Crystal; Space group; System; Theory; Remark; Result
HfO4Zr; P-1, triclinic; P_O center, an ordered alloy, on the 2i site with 1 Hf + 2 Zr + 1 O neighbours at a mean 2.20 Å, with the pure elements as reservoirs; rev-vdW-DF2 with HSE06 band edges; not checked against measurements; "defect formation energy with E_F halfway between the VBM and CBM 7.09 eV; q minimizing the formation energy E_f(q) at E_F = E_g/2 above the VBM 3 e"
β-Si3N4; P63/m; P on N's site, charge +2, on the N site with 3 Si at 1.73 Å, atom: P with 1 N at 1.85 Å and 3 Si at 2.19 Å, part of the defect; r²SCAN ΔSCF; such values missed their lab check, which had only other elements; "P 2p core-level shift with respect to P_Si in the +1 charge state -3.02 eV; initial-state P 2p binding-energy shift with respect to the P_Si defect with charge +1 -2.54 eV; final-state screening term in ΔE_B(P 2p) relative to P_Si(q = +1) -0.48 eV"
monoclinic HfO2(-111) fluorinated to 18.3 F atoms/nm²; -; "surface Hf atom (bonded to 4 F and 4 O; 2.3 Å below the adsorbate-free surface's top heavy atom) beside intact adsorbed EtOH, coverage 0.76 per nm²"; PBEsol ΔSCF on r²SCAN+rVV10 geometries; "its lab check passed, but had no case like this; the surface is metastable, as it has a lower form; a bond of the surface opens; less sure for a transition metal in a compound"; ΔBE(Hf 4f7/2) vs. the substrate peak 1.00 eV
H/Si0.5Ge0.5(100)-(2×1) (one H per dimer atom) + 3.3 O(ads) per nm²; -; reaction H2O(g) → O(surface) + H2(g), 1.23 nm² cell; r²SCAN+rVV10; "this method missed its lab check on metals; a rebuilt layer, which a real surface needn't reach; one random arrangement of the alloy"; avg. reaction energy, zero to current coverage -1.37 eV
5-layer stack of BN in Ab Bc Ab Ba Ab stacking; -; sites lettered from the bottom, anions in capitals; HSE06-D3(BJ) on r²SCAN+rVV10 geometries; not checked against measurements; "electrostatic potential difference (vacuum above minus vacuum below) -5.2 mV; out-of-plane polarization P_2D (positive upward) -0.046 pC/m"
reactant complex of the gas-phase reaction Hf(N(CH3)2)4 + Si(NH2)4 → Hf(NHSi(NH2)3)(N(CH3)2)3 + HN(CH3)2; -; "singlet; second reactant: a molecular model of an amino group; surface modeled: silicon nitride"; r²SCAN-D4//ωB97X-D3(BJ); not checked against measurements; 298 K enthalpy referenced to the isolated reactants -63.9 kJ mol⁻¹
wurtzite ZnO with In on 12.5% of the cation sites and compensating vacancies on 6.25% of the cation sites; -; stress-free, one quasi-random Zn39In6O48 cell; DFT-PBEsol; "not checked against measurements; the gap is narrow, which makes responses unsure"; squared thickness-mode coupling factor k_t² 10.1 %
amorphous InGaZnO4 (cooled at 3 K/ps); -; "O atom (bonded to 3 In and 1 Zn; 3.26 Å from the defect) at interstitial H (charge -1; as a hydroxyl; nearest metals Ga at 2.4 Å, Zn at 2.6 Å, Ga at 2.6 Å, In at 2.7 Å and In at 2.9 Å)"; DFT-r2SCAN; "not checked against measurements; a learned potential made the glass; metals trap two of the electrons, and in HSE06 such forms are almost never as stable as charge +1; includes a lasting rearrangement of the glass; without the cell's charged background, about 0.2 eV higher per unit of positive charge; with the core hole its sign may differ"; "initial-state ΔBE(O 1s) vs. the O mean in the defect-free film -0.23 eV; initial-state O 1s core-level binding energy shift relative to the same atom in the defect-free structure -0.51 eV"
an adlayer of cod on Si-terminated PtSi(011) (axes b < a < c); -; 1.58 nm² cell, cod: 1,5-cyclooctadiene; RPBE//rev-vdW-DF2; "not checked against measurements; lies above a mixture of thinner and denser layers in rev-vdW-DF2"; mean adsorption energy per adsorbate at 1.3 per nm² (negative values mean binding) -0.91 eV
MFM capacitor at V = 0 (film: Pca21 Hf0.5Zr0.5O2 (001), both electrodes: W (110)); -; 8 cation planes thick, ordered alloy, bcc W strained to fit the film, abrupt single-domain model, polarization counted from cubic fluorite, with 1/2 O removed and 1/2 N added for each outermost cation at its top interface, polarized toward the top interface, planes counted from the interface that the polarization points away from; r²SCAN+rVV10; not checked against measurements; "Bader charge averaged over the cations in cation plane 7 2.66 e; Bader charge averaged over the cations in cation plane 8 2.26 e"
reaction Ru(OH)* + H* → Ru* + H2O* on Ru/Si-terminated CsCl-type RuSi(110); -; -; rev-vdW-DF2; this method puts whole depositions too far uphill; surface reaction energy ΔE, each adsorbate in its own cell 0.59 eV
SiMe3Cl adsorbed on bare bixbyite In2O3(111); -; coverage 0.56 per nm², reacted: split into SiC3H9 (on O) and Cl (on In), 1 Si-Cl bond opened; HSE06-D3//r²SCAN+rVV10; "not checked against measurements; other products may be lower"; reaction energy for chemisorption from the gas, with reaction at the surface (negative = exothermic) -3.08 eV
a 3-atom Pd cluster on Ru(0001); -; lowest form found, unreacted with the surface; r²SCAN+rVV10; this method missed its lab check; "binding energy per atom relative to isolated adatoms (positive = bound) 0.22 eV; energy required to detach a single atom from the cluster onto the bare surface as an isolated adatom 0.42 eV; E_b/n relative to isolated gas-phase atoms (positive = bound) 4.32 eV"
amorphous Al2O3 with 7.2 OH per nm²; -; reaction OH* + HCOOH → O2CH* + H2O, 1.11 nm² cell, gas at 10 Pa; transition-state theory on r²SCAN+rVV10; "not checked against measurements; one patch of a glass that a learned potential made; other bonds change too; the slab has a lower form; with estimated vibrations"; "E_a,des of the gaseous product at 250 °C (Arrhenius) 1.04 eV; log10 A (s⁻¹) for desorption of the gaseous product at 250 °C 16.6; log10 k_des (k_des in s⁻¹) for the gaseous product at 250 °C 6.5"
fluorinated rutile SnO2(110), with 4.7 terminal F and 4.7 bridging F per nm², after adsorbing 3.1 HF per nm²; -; 1.29 nm² cell; RPBE//r²SCAN+rVV10; "a rebuilt layer, which a real surface needn't reach; sensitive to the slab's thickness"; modification-induced vacuum level shift, measured against the potential deep inside the slab -0.06 eV
4H-SiC (P63mc) at a substitutional B doping level of 3.8×10²⁰/cm³ (0.781% of Si lattice sites); -; periodic array of neutral dopants, site beside 4 C (hexagonal), at the undoped r2SCAN lattice, site symmetry 3m, no spin-orbit coupling; DFT-r2SCAN; "not checked against measurements; another form is close in energy, and other methods may prefer it"; "ΔE on doping of the lowest split VBM level -0.151 eV; lowest-sublevel spectral weight of the split valence band edge E_v 15 %; doping-induced shift of the second-lowest VBM-derived level 0.080 eV; VBM spectral weight (second split component from the bottom) 83 %"
non-crystalline In-Ga oxide of metal composition In:Ga = 1:2; -; "Ga atom (bonded to 5 O; 3.96 Å from the defect) at an O vacancy holding two H (charge +2; as one H on metal and a hydroxyl; the missing O was bonded to 4 Ga; nearest metals Ga at 1.8 Å, Ga at 2.0 Å, Ga at 2.2 Å, Ga at 2.2 Å and Ga at 3.3 Å)"; DFT-r2SCAN; "not checked against measurements; a learned potential made the glass; without the cell's charged background, about 0.2 eV higher per unit of positive charge; with the core hole its sign may differ"; "initial-state ΔBE(Ga 1s) vs. the Ga mean in the defect-free film -0.30 eV; initial-state Ga 1s core-level binding energy shift relative to the same atom in the defect-free structure -0.09 eV"
La on Si's site in a stack of amorphous SiO2 between TaN(001) electrodes with 4.0 more O per nm²; -; 3.7 Å from the electrode's outer plane at interface 1, in the amorphous SiO2, at a site bonded to 4 O, 8.0×10¹³ per cm²; LAK; "one site in one model; includes another atom's leaving its site; not checked against measurements"; formation energy at the electrode's Fermi level (against double hcp La and Si) -3.24 eV
reaction Sc(acac)2* → Sc(acac)* + acac* on Sc/Si-terminated ScSi(010) (axes c < a < b); -; acac: acetylacetonate; RPBE//rev-vdW-DF2; "this method puts whole depositions too far uphill; the program warned about an electronic state"; surface reaction energy ΔE, each adsorbate in its own cell 1.67 eV
Si at the coincidence interface of Rh(111) with Si-terminated 3C-SiC(111); -; one solute atom per 0.75 nm², matched at 4:3 surface cells, rotated by 30°, SiC strained by 0.7% and 0.7%; RPBE; "the same calculation in r2SCAN missed its lab check; an idealized interface, with no sites tried inside the SiC; the conductor would break within itself first; includes a transfer of charge that parted faces wouldn't have"; Rice-Wang embrittlement energy per solute atom, signed negative for embrittlers and positive for cohesion enhancers, solute ending up on the SiC fracture surface 0.31 eV
alpha-quartz O2Si; -; Ga_Si center, net spin 1 μB at charge 0 and 0 μB at charge -1; DFT-r2SCAN; such values missed their lab check; "effective phonon energy ħΩ in charge state 0, along the 0/-1 configuration coordinate 37 meV; ΔE_rel at q = -1, initial geometry q = 0 0.60 eV; HR factor, q = -1, starting at the q = 0 geometry 9.0; effective phonon energy ħΩ in charge state -1, along the 0/-1 configuration coordinate 43 meV; PL FWHM (0 K, electron capture, initial charge 0) 0.55 eV"
the aqueous cleavage of the Si-N bond of Si(OH)3-NHSiH3 (a cluster model of silicon nitride) by F⁻; -; 1 further explicit water, etchant at 1 mol/L, associative path; PBE0-D3(BJ)/SMD//B3LYP-D4; "this method missed its lab check; the change with temperature is unreliable; with so few waters the separated reactants lie too high, so the etchant seems too reactive; ωB97M-V's Si-N barriers are far below those from measured etch rates"; lg(k/s⁻¹) per bond from Eyring theory at 80 °C and c(etchant) = 1 mol/L 5.0
metathesis reaction SiH3N(CH3)2 + Al(CH3)2Cl → SiH2ClN(CH3)2 + AlH(CH3)2 in the gas phase; -; -; ωB97M-V//ωB97X-D3(BJ); -; "quantum tunnelling correction factor at 100 °C from the Eckart model for the highest transition state 1; quantum tunnelling correction factor at 200 °C from the Eckart model for the highest transition state 1; quantum tunnelling correction factor at 300 °C from the Eckart model for the highest transition state 1; quantum tunnelling correction factor at 400 °C from the Eckart model for the highest transition state 1"
an isolated pair of neutral F and Os atoms; -; lowest electronic state found, positive if the Os end is positive; scalar-relativistic r²SCAN; -; "dipole moment function μ(R) at R = 0.5 Å -1.02 D; dipole moment function μ(R) at R = 0.6 Å -1.11 D; dipole moment function μ(R) at R = 0.7 Å -3.29 D; dipole moment function μ(R) at R = 0.8 Å -3.08 D; dipole moment function μ(R) at R = 0.9 Å -3.10 D; dipole moment function μ(R) at R = 1 Å -3.31 D"